DFT results

## strontium nitride chloride (Sr2NCl) (R-3m, rhombohedral)
GGA-PBEsol results
remark: without LO-TO splitting
top zone-centre optical mode: 388 cm-1

## MgZnSn (F-43m, cubic)
GGA-PBEsol results
remark: without LO-TO splitting
top zone-centre optical mode: 200 cm-1